Computed values

| formula | functional | remark | result |
|---|---|---|---|
| Pm-3m PrMg(100) on Pnma TiSi(110) | r2SCAN+rVV10 | - | work of separation 2.53 J/m²; shortest distance across 2.80 Å; contact potential -1.37 eV |
| tetragonal ScPO4(110)/monoclinic Nb2O5(100) stack, fit 2 | r2SCAN+rVV10 | - | work of separation 0.676 J/m²; shortest distance across 2.17 Å; interface dipole -0.0389 eV |
| cubic SrHg(100)/high-temperature BaGeO3(001) stack | r2SCAN+rVV10 | this method failed a lab check: work of separation | work of separation 0.463 J/m² |
| tetragonal Mo2N(001)/cubic Si(100) stack | r2SCAN+rVV10 | this method failed a lab check: work of separation | work of separation 2.83 J/m² |
| tetragonal TeO2(110)/cubic GaP(111)B stack | r2SCAN+rVV10 | - | work of separation 1.21 J/m²; shortest distance across 1.83 Å; interface dipole -0.742 eV |
| orthorhombic AlInN2(100) [wurtzite (11-20)]/tetragonal SrTiN2(001) stack | r2SCAN+rVV10 | - | work of separation 2.49 J/m²; shortest distance across 2.31 Å; interface dipole 2.90 eV |
| P4/mmm K2PdCl4(001) on I-42d CuInSe2(110), fit 2 | r2SCAN+rVV10 | - | work of separation 0.347 J/m²; shortest distance across 2.64 Å; interface dipole -1.80 eV |
| face-centered cubic Al(100)/cubic KZnF3(100) stack | r2SCAN+rVV10 | this method failed a lab check: work of separation | work of separation 0.646 J/m² |
| full-Heusler Co2FeAl(110)/tetragonal Fe2B(101) stack | r2SCAN+rVV10 | - | work of separation 4.21 J/m²; shortest distance across 2.10 Å; contact potential 0.632 eV |
| hexagonal YB2(10-11)/α-Ti3AlC2(0001) stack | r2SCAN+rVV10 | - | work of separation 3.57 J/m²; shortest distance across 2.24 Å; contact potential -1.57 eV |
| hexagonal Tm(0001)/cubic TiC(100) stack | r2SCAN+rVV10 | - | work of separation 3.11 J/m²; shortest distance across 2.37 Å; contact potential -1.16 eV |
| tetragonal PtS(112)/rhombohedral InF3(10-14) stack | r2SCAN+rVV10 | - | work of separation 1.69 J/m²; shortest distance across 2.06 Å; interface dipole -1.85 eV |
| orthorhombic CaSO4(100)/hexagonal MoTe2(0001) stack | r2SCAN+rVV10 | - | work of separation 0.296 J/m²; shortest distance across 3.36 Å; interface dipole -0.0476 eV |
| rhombohedral TlSbTe2(0001)/cubic GaAs(111)A stack, fit 2 | r2SCAN+rVV10 | - | work of separation 0.499 J/m²; shortest distance across 2.85 Å; interface dipole -0.775 eV |
| Pbcn CaNb2O6(010) on P2/c Lu2WO6(101) | r2SCAN+rVV10 | - | work of separation 2.47 J/m²; shortest distance across 1.98 Å; interface dipole -0.385 eV |
| Mo-ended tungsten carbide-structured MoC(0001)/Sn(100) interface | r2SCAN+rVV10 | - | work of separation 3.17 J/m²; work of adhesion (at most twice the metal's surface energy) 1.19 J/m²; contact angle 0 degrees; spacing 2.35 Å |
| tetragonal Sr2TiO4(001)/cation-ordered rock-salt Li3NbO4(100) stack | r2SCAN+rVV10 | - | work of separation 1.01 J/m²; shortest distance across 2.06 Å; interface dipole -2.10 eV |
| rhombohedral LiCoO2(10-14)/orthorhombic FeP2(101) stack | r2SCAN+rVV10 | - | work of separation 1.90 J/m²; shortest distance across 1.75 Å; interface dipole -0.876 eV |
| face-centered cubic Pt(111)/cubic LaB6(111) stack | r2SCAN+rVV10 | - | work of separation 3.49 J/m²; shortest distance across 2.16 Å; contact potential 1.92 eV |
| C2/c LuNbO4(110) on P-3m1 BaMg2Bi2(10-11) | r2SCAN+rVV10 | - | work of separation 1.03 J/m²; shortest distance across 2.03 Å; interface dipole -1.60 eV |
| Pm-3m BaSnO3(100) on R-3m NaYS2(10-14) | r2SCAN+rVV10 | - | work of separation 1.93 J/m²; shortest distance across 2.47 Å; interface dipole -0.569 eV |
| Pm-3m Rb3AuO(110) on I4mm BaSrTi2O6(100) [perovskite (110)] | r2SCAN+rVV10 | - | work of separation 0.420 J/m²; shortest distance across 2.84 Å; interface dipole -2.34 eV |
| GdFeO3-type SrRuO3(010)/face-centered cubic Pd(100) stack | r2SCAN+rVV10 | - | work of separation 2.42 J/m²; shortest distance across 2.00 Å; contact potential -0.414 eV |
| orthorhombic Zn2SnO4(101) [spinel (111)]/hexagonal ZnO(10-10) stack | r2SCAN+rVV10 | - | work of separation 1.85 J/m²; shortest distance across 1.86 Å; interface dipole 0.197 eV |